First-principles data

DFT-r2SCAN gives Nb2SSi [P-6m2] (spin-orbit: if heavy) a 300 K resistivity of 8-nm-wide square nanowires from r2SCAN, corrected for spin-orbit interaction where applicable of 27.9 μΩ·cm. DFT-r2SCAN gives ordered Zr0.2Ti0.8C [C2/m] a 300 K resistivity of 8-nm-wide square nanowires from r2SCAN, corrected for spin-orbit interaction where applicable of 45.5 μΩ·cm, an electron Drude lifetime τD at T = 300 K from r2SCAN, with spin–orbit correction if any of 24.6 fs, a ρph(77 K) from Ziman's formula (r2SCAN, with any SOC correction) of 0.59 μΩ·cm, a plasma energy ħω_p calculated with r2SCAN, including any SOC shift of 3.66 eV, a phonon-limited temperature coefficient of resistivity α (300 K) of 0.529 % per K and a resistivity anisotropy ρ_max/ρ_min (r2SCAN, with any spin-orbit correction) of 1.07.